Calculated properties

compound  system  method  remark  Bader charge summed over all atoms from the incoming gas in the adsorbed-product configuration [e]
bare (001) surface of monoclinic ZrO<sub>2</sub>  etch step HCl(g) → Cl (on 2 Zr) + H (on 1 O), with the surface's O-Zr formed (HCl splitting its H-Cl bond, starting over Zr and O), lateral cell size: 1.07 nm²  r²SCAN+rVV10  the surface is metastable, as it has a lower form; charges from the smooth valence density  -0.05